DFT results

Q: What does r2SCAN give for TaNb2Se4 (C2/m)?
A: The electrons per atom (filled shells, Ta 5d) is 4.0, the band centre from the Fermi level (filled shells, Ta 5d) is -3.00 eV, the electrons per atom (filled shells, Nb 4d) is 4.2, the band centre from the Fermi level (filled shells, Nb 4d) is -2.68 eV, the electrons per atom (filled shells, Se 4p) is 4.4 and the band centre from the Fermi level (filled shells, Se 4p) is -4.30 eV.

Q: What does r2SCAN give for Zr5Co4Ni (P4/mmm)?
A: The electrons per atom (filled shells, Zr 4d) is 3.2, the band centre from the Fermi level (filled shells, Zr 4d) is -2.44 eV, the electrons per atom (filled shells, Co 3d) is 7.7, the band centre from the Fermi level (filled shells, Co 3d) is -2.50 eV, the electrons per atom (filled shells, Ni 3d) is 8.8 and the band centre from the Fermi level (filled shells, Ni 3d) is -2.29 eV.

Task: estimate the r2SCAN result for ErAgGe (P-62m, hexagonal).
Answer: electrons per atom (filled shells, Ge 4p) 3.4 and band centre from the Fermi level (filled shells, Ge 4p) -2.76 eV

Task: estimate the r2SCAN result for RhCuZnIn (F-43m, cubic).
Answer: electrons per atom (filled shells, In 5s) 1.2, band centre from the Fermi level (filled shells, In 5s) -6.85 eV, electrons per atom (filled shells, In 5p) 2.7 and band centre from the Fermi level (filled shells, In 5p) -3.86 eV

Q: What does r2SCAN+rVV10 give for SrSn2Te4 (Cmcm)?
A: The electrons per atom (filled shells, Sn 5s) is 1.8, the band centre from the Fermi level (filled shells, Sn 5s) is -6.63 eV, the electrons per atom (filled shells, Sn 5p) is 2.0, the electrons per atom (filled shells, Te 5s) is 1.8, the band centre from the Fermi level (filled shells, Te 5s) is -11.24 eV and the electrons per atom (filled shells, Te 5p) is 4.5.

Task: estimate the r2SCAN result for Eu2GaO3F (P4/nmm, tetragonal).
Answer: electrons per atom (filled shells, Eu 5d) 0.8, band centre from the Fermi level (filled shells, Eu 5d) -6.23 eV, electrons per atom (filled shells, Eu 4f) 6.9, band centre from the Fermi level (filled shells, Eu 4f) -0.21 eV, electrons per atom (filled shells, Ga 4s) 0.5 and band centre from the Fermi level (filled shells, Ga 4s) -9.55 eV

Task: estimate the r2SCAN result for BaAg4Au8 (I4/mmm).
Answer: electrons per atom (filled shells, Ba 5p) 6.0, band centre from the Fermi level (filled shells, Ba 5p) -13.44 eV, electrons per atom (filled shells, Ag 4d) 9.9, band centre from the Fermi level (filled shells, Ag 4d) -4.75 eV, electrons per atom (filled shells, Au 5d) 9.8 and band centre from the Fermi level (filled shells, Au 5d) -4.05 eV

Task: estimate the r2SCAN result for NaBa6 (P-1, triclinic).
Answer: electrons per atom (filled shells, Ba 5p) 6.0 and band centre from the valence band top (filled shells, Ba 5p) -14.78 eV